Computed values

1. tetragonal PtCo$_{2}$Si$_{2}$ in #127: r²SCAN-L DOS near E$_{F}$ (about ±0.2 eV) 0.586 states/eV per atom